Computed values

- bare monoclinic ZrO2(-111), C atom (bonded to 2 O, and to O and Zr of the surface) of intact adsorbed CO2, coverage 0.75 per nm²: r2SCAN on r2SCAN+rVV10 geometries (remark: less sure, as electrons probably drifted into a level that the hole pulls down) Bader charge of C (with the core hole, counting its charge) 0.95 e, adsorbate's gain of Bader electrons with the core hole (which overstates the charge transfer) 0.89
- Li-doped zincblende ZnO (8.33% cation substitution) with charge-compensating vacancies on 4.17% of the O sites, relaxed lattice parameters and positions (zero stress), one Zn₄₄Li₄O₄₆ SQS, no configurational averaging: HSE06 on r2SCAN+rVV10 geometries (remark: not checked against measurements) energy relative to the wurtzite phase 23.0 meV per formula unit
- diamond cubic Si, Al_{Si}-Al_{Si} pair, spin magnetic moments of 0 and 1 μB in charge states 0 and -1, respectively: r2SCAN (remark: such energies were too low in their lab check) vertical emission energy if radiative (electron capture at charge 0) 0.36 eV, vertical photoionization energy (electron release from charge -1) 0.64 eV, vertical emission energy if radiative (hole capture at charge -1) 0.14 eV, vertical photoionization energy (hole release from charge 0) 0.41 eV
- cubic diamond (C), Se_{C}, q = +1, S = 1/2, n_def = 1 × 10²⁰ cm⁻³, T = 300 K, RTA solution, no scattering by free electrons or holes: r2SCAN + T-matrix and Boltzmann transport (remark: this method missed its lab check on dopants that give free carriers; leaves out scattering by the defect's spin or reorientation) phonon frequency (below which 50% of the heat is carried) 9.4 THz, phonon mean free path (below which 50% of the heat is carried) 100 nm
- orthorhombic Hf0.5Zr0.5O2 between TiN(111) electrodes with 5.6 more O per nm², N atom (bonded to 6 Ti at 2.13 to 2.14 Å; 3.0 Å from the defect's centre; 3.5 Å into the electrode from the electrode's outer plane that the polarization points away from) at an N vacancy (1.1 Å into the electrode from the electrode's outer plane that the polarization points towards) in a stack: LAK ΔSCF on r2SCAN geometries (remark: atoms' shifts narrowly missed their lab check; one small model of the interface; the oxide has a head-to-head domain wall) core-level N 1s binding-energy shift (relative to the same atom without the defect) 0.08 eV
- the aqueous cleavage of the Si-N bond of Si(NH2)F2-NHSiH3 (a cluster model of silicon nitride) by OH⁻ with N(CH3)4⁺, 3 further explicit waters, etchant at 1 mol/L, its parts already together, an alternative to the lowest path found, associative path: ωB97M-V/SMD//B3LYP-D4 (remark: this method missed its lab check; ωB97M-V's Si-N barriers are far below those from measured etch rates) Gibbs energy barrier at 25 °C (largest rise from the reactants or any minimum reached first) 61.1 kJ/mol
- the gas-phase dissociative ionization e⁻ + Co(acac)(C4H6) → Co(acac)⁺ + 1,3-C4H6 + 2 e⁻, acac: acetylacetonato, ligand: butadiene: ωB97M-V//ωB97X-D3(BJ) (remark: not checked against measurements; spin-contaminated) thermochemical threshold energy at 0 K 8.50 eV
- Zr-for-W substitution in amorphous W₃₉Si₂₃N₃₈, site average: PBEsol on r2SCAN geometries (remark: not checked against measurements; a learned potential made the glass) substitution energy (against bulk Zr and bulk W) -1.87 eV
- bare 4H-polytype SiC(112̄0), surface Si atom (bonded to 3 C, and to Cl of the adsorbate; level with the adsorbate-free surface's top heavy atom) beside reacted HCl (split into Cl (on Si) and H (on C)), areal coverage of 0.93 per square nanometer: PBEsol ΔSCF on r2SCAN+rVV10 geometries (remark: other products may be lower) core-level Si 2p3/2 binding energy (from the vacuum level of the adsorbate-free surface, calibrated to one measured line) 105.64 eV, core-level Si 2p3/2 binding-energy shift (relative to the substrate's own line) 0.07 eV
- an O vacancy holding one H in amorphous Ga-Zn oxide (Ga:Zn = 5:1), 24 sampled sites that can trap electrons, Fermi level at the conduction band minimum: HSE06 (remark: a learned potential made the glass; not checked against measurements) share of sites whose stable charge is -1 38 %
- MoO₂Cl₂ adsorbed on the Mo(321) surface precovered with 7.2 × 10^14 Cl atoms/cm², slab area 1.11 × 10⁻¹⁴ cm² per cell: optB88-vdW//rev-vdW-DF2 (remark: a rough estimate, and no saddle) energy to press the molecule through the layer, relative to the gas 0.03 eV
- Zn₀.₆₇Mg₀.₃₃O with 4.17% cation-site La doping compensated by 2.08% cation-site vacancies in the layered-hexagonal (h-BN-type) phase, layers held planar, relaxed lattice parameters and positions (zero stress), one Zn₂₉Mg₁₆La₂O₄₈ SQS, no configurational averaging: LDA (remark: the same calculation in HSE06 missed its lab check) calculated band gap (counting any defect levels) 1.57 eV